{"formula": "CdZnO2", "sg": "P3m1", "case": "N_O center (next to 4 Zn), substituted fraction x = 1/16", "xc": "HSE", "total spin magnetic moment of the cell [μB]": 1.012, "highest spin moment of any atom [μB]": 0.441}
{"formula": "α-cristobalite SiO2", "case": "Sb_Si center, 12.5% Sb-doped", "xc": "GGA-PBEsol", "total spin magnetic moment of the cell [μB]": 1, "highest spin moment of any atom [μB]": 0.212}
{"formula": "La2Si2O7", "sg": "P21/m", "case": "Bi substituting for Si (site 2 of 2), 25% Bi", "xc": "vdW-DF-cx", "total spin magnetic moment of the cell [μB]": 1, "highest spin moment of any atom [μB]": 0.273}
{"formula": "zinc blende AlN", "case": "C_N center, substituted fraction x = 1/27", "xc": "AM05", "total spin magnetic moment of the cell [μB]": 0.999, "highest spin moment of any atom [μB]": 0.280}
{"formula": "ScCu3In2O6", "sg": "P-3m1", "case": "Co_Cu center (site 2 of 2), substituted fraction x = 1/9", "xc": "GGA-PBEsol", "remark": "doubtful: the moment doesn't fit the electron count, so bands are partly filled on this k-mesh", "total spin magnetic moment of the cell [μB]": 2.127, "highest spin moment of any atom [μB]": 2.008}
{"formula": "Pb2SeTe", "sg": "Pm", "case": "neutral Pb_Te center (site 3 of 3), cell size N_atoms = 24", "xc": "LAK", "total spin magnetic moment of the cell [μB]": 2, "highest spin moment of any atom [μB]": 0.387}
{"formula": "GeSi2N4", "sg": "I-42d", "case": "neutral V_Si center, cell size N_atoms = 28", "xc": "GGA-PBE", "total spin magnetic moment of the cell [μB]": 4}
{"formula": "ScSi2TaO8", "sg": "I-4m2", "case": "Al_Si center (site 1 of 2), 16.7% Al-doped", "xc": "GGA-PBEsol", "remark": "doubtful: the moment doesn't fit the electron count, so bands are partly filled on this k-mesh", "total spin magnetic moment of the cell [μB]": 0.778, "highest spin moment of any atom [μB]": 0.099}
{"formula": "K3Cl2Br", "sg": "P-3m1", "case": "neutral V_Br center, cell size N_atoms = 36", "xc": "GGA-PBE", "total spin magnetic moment of the cell [μB]": 0.996, "highest spin moment of any atom [μB]": 0.009}
{"formula": "orthorhombic Ba2SiO4", "case": "La_Ba center (20-fold site), substituted fraction x = 1/8", "xc": "LAK", "total spin magnetic moment of the cell [μB]": 1, "highest spin moment of any atom [μB]": 0.430}
{"formula": "CdZn4O5", "sg": "Cm", "case": "neutral V_Zn center (site 2 of 4), cell size N_atoms = 30", "xc": "LDA", "remark": "doubtful: the moment doesn't fit the electron count, so bands are partly filled on this k-mesh", "total spin magnetic moment of the cell [μB]": 1.79, "highest spin moment of any atom [μB]": 0.353}
{"formula": "MgCdSSe", "sg": "R3m", "case": "As_S center, substituted fraction x = 1/7", "xc": "vdW-DF-C09", "total spin magnetic moment of the cell [μB]": 1, "highest spin moment of any atom [μB]": 0.535}